DFT-PBEsol predicts that CHfNNb [R3m] has a density of states N(E) averaged over approximately E_F ± 0.4 eV of 0.322 states/eV per atom.

DFT-PBEsol gives NiRh [R-3m] (remark: doubtful) a ρ_calc of 10.94 g/cc.